Within HSE06-D3(BJ)//r2SCAN+rVV10, the etch step (*Ge)(*Si)(*SiCl)SiCl + Cl(g) → (*Ge)(*SiCl)SiCl2 + *Si• (Cl• breaking the Si-Si back bond; Ge in place of one of the site's Si neighbours) on Si(100)-(2×1), with one Cl on each dimer atom (1.18 nm² cell) (remark: not checked against measurements; without the halogen atom's spin-orbit coupling) is found to have an adsorption energy before reaction (negative if bound) of -0.16 eV and a reaction energy (from the separated reactants to the product) of -1.40 eV. Within rev-vdW-DF2//r2SCAN+rVV10, the etch step (*N)2(*NH)SiH + HCl(g) → (*N)2(*NH)SiCl + H2(g) (HCl replacing H) on β-Si$_3$N$_4$(0001) slab capped with 6.0 NH$_2$/nm² and 6.0 NH/nm² (1.50 nm² cell) (remark: not checked against measurements; a proton is already shared or passed in the adsorbed state) is found to have an adsorption energy before reaction (negative if bound) of -1.06 eV. The etch step (*O)2SiCl2 + HF(g) → (*O)SiCl2F + *OH (HF breaking the Si-O back bond; once the site has reacted with 1 HCl) on chlorine-covered α-cristobalite SiO$_2$(101) at 4.9 Cl atoms/nm² (1.63 nm² cell) was studied in HSE06-D3(BJ)//r2SCAN+rVV10 (remark: not checked against measurements), where its adsorption energy before reaction (negative if bound) equals -0.18 eV, its reaction energy (from the separated reactants to the product) equals 0.33 eV and its reaction energy (from the separated reactants to the product, at the best site found) equals -0.52 eV. Within HSE06-D3(BJ)//r2SCAN+rVV10, the reaction GeH3C4H9(g) → GeH2C4H9* + H* (dissociative adsorption) at the two atoms of one dimer (bare Ge and bare Ge) on 2×1-reconstructed Ge(001), otherwise H-terminated (2.56 nm² cell) (remark: not checked against measurements) is found to have an adsorption energy before reaction (negative if bound) of -0.73 eV and a reaction energy (from the separated reactants to the product) of -2.17 eV. The etch step (*Si)3CH + NF2(g) → (*Si)3C• + NHF2(g) (NF2• taking H) on 4H-SiC(000-1) with a single hydrogen atom chemisorbed on each first-layer C atom (0.98 nm² cell) was studied in r2SCAN+rVV10 (remark: not checked against measurements; on the hexagonally stacked one of this polytype's two terraces), where its adsorption energy before reaction (negative if bound) equals -0.14 eV and its reaction energy (from the separated reactants to the separated products) equals 1.14 eV. The reaction O-Sn(NMe2)3* + H2O → O-Sn(NMe2)2(OH)* + HNMe2 (co-reactant's ligand exchange; following O-H* + Sn(NMe2)4 → O-Sn(NMe2)3* + HNMe2; the grafted Sn is bonded to two O of the surface) on hydroxylated monoclinic HfO$_2$(-111) with 2.3 terminal and 2.3 bridging OH/nm² (1.31 nm² cell) was studied in r2SCAN+rVV10 (remark: not checked against measurements), where its adsorption energy before reaction (negative if bound) equals -1.37 eV, its reaction energy (from the separated reactants to the separated products) equals -0.43 eV, its reaction energy (from the separated reactants to the adsorbed products, before desorption) equals -0.86 eV and its desorption energy of the gaseous product equals 0.44 eV. The etch step (*Ge)(*Si)(*SiH)Ge(OH) + H2O(g) → (*Ge)(*Si)Ge(OH)2 + *SiH2 (H2O breaking the Ge-Si dimer bond) on (2×1)-reconstructed Si$_{0.5}$Ge$_{0.5}$(100) surface with each dimer atom terminated by one hydrogen atom (at the Ge that starts bonded to O at 1.81, Si at 2.40, Si at 2.48 and Ge at 2.45 Å, whose 2.48 Å bond breaks, 1.22 nm² cell) was studied in RPBE//r2SCAN+rVV10 (remark: not checked against measurements; one random arrangement of the alloy), where its adsorption energy before reaction (negative if bound) equals -0.03 eV and its reaction energy (from the separated reactants to the product) equals 0.23 eV. The reaction O-H* + SiH3Me → O-SiH2Me* + H2 (first ligand exchange) on hydroxylated α-Al$_2$O$_3$(0001) (15.3 bridging OH nm⁻²) (1.37 nm² cell) was studied in RPBE//r2SCAN+rVV10 (remark: not checked against measurements), where its adsorption energy before reaction (negative if bound) equals 0.16 eV, its reaction energy (from the separated reactants to the separated products) equals -0.02 eV, its reaction energy (from the separated reactants to the separated products, at the best site found) equals -0.28 eV, its reaction energy (from the separated reactants to the adsorbed products, before desorption) equals 0.00 eV and its desorption energy of the gaseous product equals -0.03 eV. The reaction Zn(C2H5)2(g) → ZnC2H5* + C2H5* (dissociative adsorption; ZnC2H5 goes to the As atom and C2H5 to the Ga atom) at two top atoms that face each other across a trough (bare Ga and bare As) on clean (110) surface of GaAs (1.35 nm² cell) was studied in RPBE//r2SCAN+rVV10 (remark: not checked against measurements), where its adsorption energy before reaction (negative if bound) equals 0.35 eV and its reaction energy (from the separated reactants to the product) equals 0.06 eV.